First-principles data

Ge3≡Ge• dangling bond near the SiO2/Ge(001) interface, 0.7 Å into the Ge from interface 1, total charge 0, reaction: Ge• + NH3 → Ge-NH2 + H; r²SCAN+rVV10 (remark: one path at one site in one model; the released atom ends up bonded, not free; the bonds that change differ from those named; not checked against measurements); E_TS relative to neutral DB + NH3(g) 1.38 eV
SiO2 on Si0.5Ge0.5(001) strained to Si, Si dangling bond (backed by two Si and one Ge, a centre of the Pb family) near the interface, 0.9 Å into the Si0.5Ge0.5 from interface 1, total charge 0, reaction: Si• + NH3 → Si-NH2 + H; LC-ωPBE (remark: one path at one site in one model; the bonds that change differ from those named; the released atom ends up bonded, not free; may include a change elsewhere in the stack; not checked against measurements); E_TS relative to neutral DB + NH3(g) 0.94 eV